DFT results

Q: What does BLYP give for In₄NP₂As (No. 25)?
A: The density of states within about 0.4 eV of the Fermi energy is 0.041 states/eV per atom.

Q: What does PBEsol+D3 give for a 2D sheet of AsSe₂ (No. 12) (layer count 1)?
A: The EA is 4.15 eV.

Task: estimate the DFT-PBEsol result for Mn₃CrZrHf (No. 160).
Answer: calculated energy gap 0.00 eV

Task: estimate the HISS+SOC result for wolframite-type TaGaO₄(010) surface (No. 13) (5.6 Å thick) (remark: doubtful: the cells may differ in a second way, such as a distortion that only some of them made, so their differences needn't come from the stated change).
Answer: calculated minimum direct energy gap 6.424 eV

Task: estimate the DFT-HSE06 result for the (11-20) surface of RbK5P2 (P3m1) (11.3 Å film).
Answer: calculated energy gap 0.41 eV

Task: estimate the r²SCAN+D3(BJ)-ATM result for neutral fluorine at an interstitial site in WPtSrO₆ (No. 149) (cell size N_atoms = 27).
Answer: total spin magnetic moment of the cell 1 μB and maximum local spin moment 0.397 μB

Q: What does HISS give for silicon on the germanium site (site 3 of 5) in ZnTi₄Ge₇ (No. 119) (dopant: Si, 14.3%)?
A: The density of states within about 0.4 eV of the Fermi energy is 0.294 states/eV per atom.

Q: What does DFT-r2SCAN give for aluminum on the boron site in YCaB₂O₆ (No. 148) (1 of 8 replaced)?
A: The density of states within about 0.4 eV of the Fermi energy is 0.524 states/eV per atom.

Q: What does PET-OMat-S (machine-learned potential) give for Cu₂Ni₂Co (No. 164)?
A: The elastic stiffness constant C44 is 58.31 GPa, the VRH Poisson's ratio is 0.315, the v_L (polycrystal) is 5.479 km s⁻¹, the speed of sound (shear waves, polycrystal) is 2.850 km s⁻¹ and the Debye temperature (elastic) is 424.8 K.

Q: What does DFT-PBEsol give for CaSr₄O₅(110) surface (No. 87) (22.6 Å thick)?
A: The calculated energy gap is 2.43 eV.

Q: What does DFT-PBEsol give for a neutral aluminum monovacancy (site 1 of 2) in Al₂GaBAs₄ (No. 160) (relative to the pure elements, supercell of 32 atoms) (remark: doubtful)?
A: The defect formation enthalpy ΔH_f is 3.04 eV.

Task: estimate the r²SCAN+rVV10 result for Sb substituting for S (next to 3 In and 1 Mg) in MgMnIn4S8 (R3m) (1 in 16) (remark: not the ground state; doubtful: the moment doesn't fit the electron count, so bands are partly filled on this k-mesh).
Answer: calculated energy gap between occupied and unoccupied states 0.000 eV

Q: What does DD-r²SCANH give for TaRbCs₂S₂Se₂ (No. 42)?
A: The calculated energy gap is 4.36 eV.

Q: What does DFT-r2SCAN give for bismuth on the antimony site in TiHfSb (No. 129) (1 of 8 replaced)?
A: The lattice parameter a is 3.921 Å, the c is 7.889 Å, the avg. dopant–NN distance (9 neighbors) is 2.913 Å and the volumetric strain based on volume per atom is 0.757 %.

Task: estimate the rev-vdW-DF2 result for NbTaHf₂Ge₂ (No. 71) (remark: doubtful: it includes the strain energy of another functional's geometry).
Answer: enthalpy of formation -0.57 eV per atom

Q: What does DFT-HSE06 give for the (100) surface of FeIr2 (C2/m) (14.0 Å film) (remark: not the ground state)?
A: The density of states within about 0.2 eV of the Fermi energy is 0.562 states/eV per atom, the spin polarization around the Fermi energy is -8.73 % and the maximum local spin moment is 3.527 μB.